First-principles data

Formula  System  Method  Remark  Ligand-uptake reaction energy [eV]
m-HfO₂(1̄11) chlorinated to 9.2 Cl per nm²  reaction Hf(OCH3)2* + Cl* + CH3OH(g) → Hf(OCH3)3* + HCl(g) at a top Hf atom (originally bonded to 4 O and 3 Cl), surface area of 1.31 nm² per cell  r²SCAN+rVV10  not checked against measurements; includes the strain of a crowded layer; may include a rearrangement of the surface  -0.28
clean amorphous Al₂O₃ surface  reaction AlCl3(PMe3)* + PMe3(g) → AlCl3(PMe3)2* at a top Al atom (originally bonded to 3 O), surface area of 1.11 nm² per cell  HSE06-D3(BJ)//r²SCAN+rVV10  not checked against measurements; a state may be metastable; one patch of a glass that a learned potential made  -0.29
α-AlF₃(011̄2) plus one AlF₃ unit  reaction AlCl2* + F* + SiCl4(g) → AlCl3* + SiFCl3(g) at the added Al atom (originally bonded to 5 F), surface area of 1.92 nm² per cell  r²SCAN+rVV10  not checked against measurements; a state may be metastable  -0.02
β-ZrF4(100)  reaction Zr(PMe3)* + PMe3(g) → Zr(PMe3)2* at a top Zr atom (originally bonded to 6 F), 1.54 nm² cell  rev-vdW-DF2//r²SCAN+rVV10  not checked against measurements; a state may be metastable  -0.25